Simulation summary

clean Al(111) surface after uptake of 4.8 I atoms/nm², removal of one surface atom as AlI3(g), surface area of 0.83 nm² per cell
functional: RPBE//r2SCAN+rVV10
remark: not checked against measurements; an upper bound
ΔE_rem (minimum over sites found, any ligands supplied by the surface): 0.56 eV

the gas-phase protolysis RhH(CO)4 + HCl → RhCl(CO)4 + H2
functional: ωB97X-D3(BJ)
length of the newly formed Rh–Cl bond in the first product: 2.36 Å
Mayer bond order of the new Rh-Cl bond in the first product: 0.90
Hirshfeld atomic charge of rhodium in product 1: 0.23 e
r(H-H) for the newly formed bond in product 2: 0.76 Å
Mayer bond order of the new H-H bond in the second product: 1.00

gaseous Mo(CO)3, name: tricarbonylmolybdenum
functional: binary-encounter-Bethe (BEB) theory on Hartree-Fock orbitals with an ωB97M-V threshold
remark: not checked against measurements; Hartree-Fock's electronic state may differ from DFT's
total electron-impact ionization cross section Q_ion(70 eV): 13.9 Å²
total electron-impact ionization cross section Q_ion(100 eV): 13.9 Å²
total electron-impact ionization cross section Q_ion(200 eV): 11.6 Å²
total electron-impact ionization cross section Q_ion(500 eV): 7.08 Å²
total electron-impact ionization cross section Q_ion(1000 eV): 4.37 Å²

a-Si3N4 with 4.3 NH2/nm² and 4.3 NH/nm², trichloro(propyl)silane adsorbed, A = 1.16 nm² per cell
functional: optB88-vdW//r2SCAN+rVV10
remark: not checked against measurements; one patch of a glass that a learned potential made; the slab has a lower form
E_ads of the molecule (negative = bound): -0.82 eV

BCl2(ads) on Ni(111)
functional: RPBE//rev-vdW-DF2
remark: the same calculation in rev-vdW-DF2 missed its lab check
formation energy referenced to gas-phase HCl, BH3 and H2: -1.81 eV

amorphous InGaZnO4 with a low mass density of 5.24 g cm⁻³, O atom (neighbours Ga at 1.93 Å (which has 4 O), Zn at 1.97 Å (4 O), Zn at 2.01 Å (4 O), In at 2.33 Å (4 O); 3.27 Å from the defect) at an O vacancy holding one H (charge 0; as H on metal; the missing O was bonded to 1 In, 1 Ga and 1 Zn; nearest metals Ga at 1.9 Å, Zn at 2.3 Å, In at 2.3 Å, Zn at 2.7 Å and In at 3.2 Å)
functional: HSE06 on r2SCAN geometries
remark: not checked against measurements; a learned potential made the glass; it may ionize in a larger cell; this form is never the stable one in HSE06
isotropic ¹⁷O hyperfine constant a_iso: -121 MHz
¹⁷O hyperfine principal value (smallest in magnitude): -107 MHz
principal ¹⁷O HFCC (middle in magnitude): -108 MHz
¹⁷O hyperfine tensor eigenvalue of greatest magnitude: -147 MHz

gaseous GaMe(SiCl3), name: methyl(trichlorosilyl)gallium
functional: ωB97M-V//ωB97X-D3(BJ)
remark: not checked against measurements
adiabatic electron affinity: 2.36 eV

two-atom system of uncharged As and Os in free space, interaction energy as a fraction of the bare internuclear repulsion, lowest state identified
functional: scalar-relativistic r2SCAN
remark: not checked against measurements
φ(r = 0.35 Å): 0.0834
φ(r = 0.4 Å): 0.0651
φ(r = 0.45 Å): 0.0516
φ(r = 0.5 Å): 0.0411
φ(r = 0.6 Å): 0.0258
φ(r = 0.7 Å): 0.0166